Simulation summary

With r2SCAN+rVV10, we obtain for Na3CuSnSe4 in P21/c, no. 14 an electron effective mass at 11° from the a axis of 0.25 m0, an electron effective mass along the b axis of 0.26 m0 and a conduction-band effective mass at 11° from the normal to the (001) plane of 0.29 m0.